Calculated properties

Q: What does BEEF-vdW, on RPBE's structures give for the (0001) surface of Pt8Te7 (space group R3m) (slab: large)?
A: The adsorption energy of OH by BEEF-vdW is 0.91 eV, the adsorption energy of OOH by BEEF-vdW is 3.95 eV and the adsorption energy of OH less that of OOH by BEEF-vdW is -3.05 eV.

Q: What does BEEF-vdW, on RPBE's structures give for the (100) surface of Cd6InO8 (space group Fm-3m) (slab: large)?
A: The adsorption energy of OH by BEEF-vdW is 0.69 eV, the adsorption energy of OOH by BEEF-vdW is 3.93 eV and the adsorption energy of OH less that of OOH by BEEF-vdW is -3.24 eV.

Q: What does BEEF-vdW, on RPBE's structures give for the (010) surface of PdSbO4 (space group Cmmm) (slab: large)?
A: The adsorption energy of OH by BEEF-vdW is 1.07 eV, the adsorption energy of OOH by BEEF-vdW is 3.69 eV and the adsorption energy of OH less that of OOH by BEEF-vdW is -2.62 eV.

Task: estimate the BEEF-vdW, on RPBE's structures result for the (100) surface of Pt4CuAg2Au5 (space group Amm2) (slab: large).
Answer: adsorption energy of OH by BEEF-vdW 1.16 eV, adsorption energy of OOH by BEEF-vdW 4.05 eV and adsorption energy of OH less that of OOH by BEEF-vdW -2.89 eV

Task: estimate the BEEF-vdW, on RPBE's structures result for the (11-20) surface of Sc3MgNi4 (space group R-3m).
Answer: adsorption energy of OH by BEEF-vdW -1.85 eV, adsorption energy of Cl by BEEF-vdW -2.38 eV and adsorption energy of Cl less that of OH by BEEF-vdW -0.53 eV